Simulation summary

deuterium in Ru-doped W (20 ppm Ru, 300 °C) / PBE / binding energy of the trap: 0.293 eV
H in Rh with 8000 ppm Cu at 145 °C and +0.7 GPa / PBE (remark: positive pressure is hydrostatic tension) / binding energy of the trap: 0.0545 eV
dissolved hydrogen in rhodium containing 10000 parts per million titanium at 150 °C / our DFT code (LDA) / binding energy of the trap: 0.0336 eV / common logarithm of the apparent diffusivity in square meters per second: -13.02 / base-10 logarithm of the apparent Sieverts coefficient in mol/(m³ Pa^½): 0.184 / log10 permeability (mol/m/s/Pa^0.5): -12.83
H in Rh with 100 ppm Pd at 180 °C and +1.5 GPa / VASP (PBEsol) (remark: positive pressure is hydrostatic tension) / binding energy of the trap: 0.0373 eV / common logarithm of the apparent diffusivity in square meters per second: -12.33 / base-10 logarithm of the apparent Sieverts coefficient in mol/(m³ Pa^½): -1.06 / log10 permeability (mol/m/s/Pa^0.5): -13.38